Simulation summary

crystal, space group, case, functional, remark, result
a-InZnO (In:Zn = 5:1), -, "O atom (neighbours In at 2.11 Å (which has 5 O), In at 2.12 Å (5 O), In at 2.23 Å (6 O), In at 2.27 Å (6 O); 3.8 Å from the defect) at an O vacancy (charge +2; the missing O was bonded to 3 In; nearest metals In at 1.9 Å, In at 2.1 Å, In at 3.0 Å, In at 3.6 Å and In at 3.7 Å)", r2SCAN meta-GGA, "not checked against measurements; a learned potential made the glass; includes a lasting rearrangement of the glass; without the cell's charged background, about 0.2 eV higher per unit of positive charge; with the core hole its sign may differ", "initial-state oxygen 1s core-electron binding energy minus its mean value in the film without defects -0.06 eV; O 1s binding energy shift without final-state effects, relative to the same atom in the absence of the defect -0.59 eV"
alpha-Al2O3, R-3c, "Ca on Al's site next to Ga on Al's site, charge -1, atom: Ga with 6 O at 1.88 to 2.12 Å, part of the defect", PBEsol ΔSCF on r2SCAN geometries, "such values missed their lab check, which had only other elements", Ga 2p binding energy minus that of gallium substituting for aluminum in charge state 0 -0.45 eV
non-crystalline HfO2 on top of a single WS2 monolayer, -, O atom (bonded to 3 Hf at 1.99 to 2.08 Å; 4.4 Å from the defect's centre; 4.1 Å into the amorphous HfO2 from the other interface) at an O vacancy (charge 0; 6.2 Å into the amorphous HfO2 from the interface) in a stack, PBEsol ΔSCF on HSE06+D3(BJ) geometries, atoms' shifts narrowly missed their lab check; one small model of the interface, "O 1s core-level shift relative to the same atom in the defect-free structure -0.03 eV; initial-state component of the O 1s CLS vs. the same atom in the defect-free cell -0.02 eV; screening part of the defect-induced O 1s core-level shift (same atom, with vs. without the defect) -0.01 eV"
interstitial H near the interface of pseudomorphic Si on Si0.75Ge0.25(001), -, "6.8 Å into the Si from interface 1, bonded to 2 Si at charge +1, bonded to 1 Si at charge -1", r2SCAN meta-GGA, one site in one model; its depth differs with its charge; the same calculation in HSE06 missed its lab check, "trap energy E_T − E_V for the +1/-1 transition, with respect to the Si0.75Ge0.25 valence band 0.37 eV"
nickel, #225, S on a lattice site (S_Ni), RPBE, this method missed its lab check, "change in defect formation energy at -1.5% volumetric strain under hydrostatic deformation 37 meV; change in defect formation energy at +1.5% volumetric strain under hydrostatic deformation -42 meV; ΔE_f at -2% biaxial strain in the (111) plane, lowest-energy defect orientation 18 meV; ΔE_f at +2% biaxial strain in the (111) plane, lowest-energy defect orientation -117 meV; change in defect formation energy at -1% strain under uniaxial stress along [100], most favorable orientation 0 meV; change in defect formation energy at +1% strain under uniaxial stress along [100], most favorable orientation -22 meV"
wet-etch step in which H3PO4 in water breaks the Ti-O bond of the TiO2 cluster model Ti(OH)2F-OTi(OH)3, -, "3 further explicit waters, etchant at 1 mol/L, a path on which the metal first binds the new group", ωB97M-V/SMD//B3LYP-D4, "this method missed its lab check; the vibrations don't confirm a saddle; includes the metal's uptake of water; the metal may hold too few waters; forms with a further bridge, which can be much lower, were left out", free energy at 25 °C of the third activated complex (cleavage of the Ti-O bond) with the separated reactants taken as zero -7.3 kJ mol⁻¹
C substituting for Si at the coincidence interface of Pnma NiSi(010) with Ta-terminated WC-type TaN(0001), -, "substituting on the most compressed Si site, one solute atom per 1.42 nm², matched at 5:19 surface cells, rotated by 7.4°, TaN strained by 3.5% and -3%", r2SCAN meta-GGA, "not checked against measurements; an idealized interface, with no sites tried inside the TaN", "solute binding energy relative to a substitutional site in bulk NiSi, negative if bound -1.51 eV"
"Ge(111) with a full H monolayer, one per outermost Ge, plus 1.6 adsorbed O per nm²", -, "reaction O(g) → O(surface), 1.25 nm² cell", HSE06//r2SCAN+rVV10, r2SCAN+rVV10 missed its lab check on metals, "coverage-averaged reaction energy, 0 → this coverage -5.19 eV"
"fluorinated β-Ga2O3(010), with 11.6 F per nm²", -, "ligand transfer F* + Al(CH3)3 → CH3* + AlF(CH3)2, which hands CH3 to a top Ga atom (originally bonded to 3 F and 2 O), 1.37 nm² cell", r2SCAN+rVV10, "this method missed its lab check on barriers; a bond has opened before the start, over an unknown barrier; a more strongly bound state lies off this path; the saddle may be that of another motion; the surface is metastable, as it has a lower form", "E_a,overall (largest rise from any state to a later one, incl. desorption) 1.81 eV"
hydroxylated (-111) surface of monoclinic HfO2 with 2.3 terminal OH/nm² and 2.3 bridging OH/nm², -, "those unreacted O-H bonds that were held in place (4 per cell) around the step O-H* + AlEt3 → O-AlEt2* + C2H6, 1.3 nm² cell", finite-field PBEsol, not checked against measurements; each bond is taken as a local mode, total IR intensity of their stretching modes before the reaction step (electric field normal to the surface) 104 km/mol
surface reaction CH2CH(ads) + O(ads) → CH2C(ads) + OH(ads) on Rh(100), -, -, rev-vdW-DF2, -, "C–H distance in the transition state, breaking bond 1.36 Å; H–O distance in the transition state, forming bond 1.23 Å; ν‡ (magnitude of the imaginary frequency, fixed slab) 1418 cm-1; q_Bader(ads) at the TS -0.82 e; ΔZPE‡ (forward) -0.07 eV"
vitreous SnO2, -, "reaction Sn-O + NH3 → Sn-NH2 + H-O of one molecule with one Sn-O bond, at one 2.01 Å bond picked for a low transition state, with the attacked Sn bonded to 6 O, and the leaving O to 3 Sn at angles of 132° and 138° to the bond", transition-state theory on r2SCAN+rVV10, "not checked against measurements; a learned potential made the glass; other bonds change too; includes the molecule's move from another atom, where it may react more easily; the attacked bond doesn't fully break; no tunnelling or back reaction", "log₁₀ A (pre-exponential factor A in s⁻¹, with zero-point correction, 25 °C) 14.4; log₁₀ A (pre-exponential factor A in s⁻¹, with zero-point correction, 400 °C) 13.5; log₁₀ A (pre-exponential factor A in s⁻¹, with zero-point correction, 900 °C) 13.2"
V_O in amorphous In-Hf-O (In:Hf = 5:1 at. ratio), -, "Fermi level at the conduction band minimum, against ½O2", HSE06 hybrid DFT, "a learned potential made the glass; not checked against measurements; some of its traps are shallow in r2SCAN, and may ionise in a larger cell", "standard deviation of the formation energy over sites, charge state 0 0.48 eV"
Ni2Si, Pnma, "free-standing 0.81 nm diameter [010] nanowire, 18 atoms per repeat, as Ni12Si6", RPBE on rescaled r2SCAN geometries, this method missed its lab check on elements' work functions; partly reconstructed from the ideal cut, work function 4.42 eV
(0001)-oriented wurtzite Al0.67Sc0.33N between shorted (110)-oriented tungsten electrodes, -, "8 cation planes thick, ordered alloy with zigzag chains of the rarer cation, bcc W strained to fit the film, abrupt single-domain model, with 2/3 N added for each outermost cation at its top interface, polarized away from the top interface", HSE06 band edges on the r2SCAN+rVV10 line-up, this method missed its lab check; an electrode reconstructed, Schottky barrier for electrons Φ_Bn (P away from the contact) 2.24 eV; Schottky barrier for electrons Φ_Bn (P toward the contact) 1.77 eV; hole Schottky barrier height with polarization pointing away from the interface 1.92 eV; hole barrier height for polarization directed toward the interface 2.39 eV
Al4Sb3As, P-43m, "Na on Al's site, an ordered alloy", DD-RSH-CAM, a further charge may be stable, maximum stable charge state 0.00 e; minimum stable charge state -2 e
adsorbed CH2C(CH2)N on Al-terminated NiAl(100), -, -, rev-vdW-DF2, -, net Bader charge of the adsorbate -2.33 e; work function change upon adsorption at one adsorbate per 1.0 nm² -0.11 eV; highest harmonic wavenumber of the adsorbate 3049 cm-1
GaN(0001) with F:Ga(top) = 3:4, -, "reaction Ga* + F* + HCOOH(g) → Ga(HCOO)* + HF(g) at a top Ga atom (originally bonded to 3 N and 3 F), 1.40 nm² cell", HSE06-D3(BJ)//r2SCAN+rVV10, not checked against measurements; the polar slab has an unscreened field, ΔE of ligand uptake -1.54 eV
vitreous Si4O5N2, -, "reaction Si-O + H2 → Si-H + H-O of one molecule with one Si-O bond, at one 1.65 Å bond picked as typical, with the attacked Si bonded to 2 O and 2 N, and the leaving O to 2 Si at an angle of 139° to the bond", rev-vdW-DF2 on r2SCAN+rVV10 geometries, the same calculation in r2SCAN+rVV10 missed its lab check on reaction energies; a learned potential made the glass, product-state energy with the free molecule plus empty glass as the zero of energy (negative = more stable) 1.94 eV
gaseous GaCl(NEtMe), -, name: chloro(ethylmethylamido)gallium, G0W0@ωB97X-D3(BJ)//ωB97X-D3(BJ), not checked against measurements, "ionisation energy of occupied level 1, counted from the highest, degenerate levels grouped 8.4 eV; ionisation energy of occupied level 2, counted from the highest, degenerate levels grouped 8.7 eV; ionisation energy of occupied level 3, counted from the highest, degenerate levels grouped 11.4 eV; ionisation energy of occupied level 4, counted from the highest, degenerate levels grouped 11.5 eV; ionisation energy of occupied level 5, counted from the highest, degenerate levels grouped 11.7 eV; ionisation energy of occupied level 6, counted from the highest, degenerate levels grouped 12.2 eV"
"OH-covered bixbyite In2O3(111), bridging OH site density 3.4 per nm²", -, "reaction O-H* + InMe2Cl → O-InMeCl* + CH4 (first ligand exchange), 1.78 nm² cell", transition-state theory on RPBE//r2SCAN+rVV10, r2SCAN+rVV10 missed its lab check on barriers; a higher saddle may lie on the way, "log10 of the number of barrier crossings per second per free site from the gas at 1 Torr, 400 °C -2.5; log10(k/s⁻¹) from the adsorbed state at 100 °C 3.1; log10(k/s⁻¹) from the adsorbed state at 200 °C 5.5; log10(k/s⁻¹) from the adsorbed state at 300 °C 7.0; log10(k/s⁻¹) from the adsorbed state at 400 °C 8.1"
gallium(III) antimonide, #216, "in shear on (110) along [001], other stresses relaxed", r2SCAN meta-GGA, -, strain normal to the shear plane at 21% shear strain 0.7 %; strain normal to the shear plane at 24.5% shear strain 1.4 %; strain normal to the shear plane at 28% shear strain 2.3 %; strain normal to the shear plane at 29.5% shear strain 3.2 %; strain normal to the shear plane at 31.5% shear strain 4.7 %
reaction Ni(CH2CHCH2)(Cp)* → Ni(Cp)* + CH2CHCH2* on Si-terminated NiSi2(111) precovered with 7.8 Cl per nm², -, 1.15 nm² cell, optB88-vdW//rev-vdW-DF2, "the same calculation in rev-vdW-DF2 missed its lab check on clean surfaces' barriers; the surface itself rearranges; the layer rearranges into a higher form than its reference, and a lower one may exist; it binds differently on the clean surface", "coverage-induced shift of the transition-state energy from its clean-surface value, both relative to the gas phase 2.49 eV"
4H-carborundum, #186, "O–Sc complex (O_i–Sc_Si), in its lowest form at each charge", HSE06 hybrid DFT, not checked against measurements, "Ω_rel at q = 0 18.6 Å³; slope of the defect formation energy versus biaxial strain in the (001) plane (tensile positive) for charge state 0 -684 meV/%; lowest slope of formation energy vs. tensile strain among defect orientations, uniaxial stress along [100], charge 0 -325 meV/%; highest slope of formation energy vs. tensile strain among defect orientations, uniaxial stress along [100], charge 0 -163 meV/%"